{"compound": "TiSi2C3", "space_group": "P3m1", "method": "SCAN", "calculated smallest direct gap [eV]": 1.373}
{"compound": "hexagonal ZrSiC2", "space_group": "P6_3mc, no. 186", "system": "(0001) biaxial strain, ε = -1%", "method": "optB88-vdW", "electron effective mass [electron masses]": 0.48}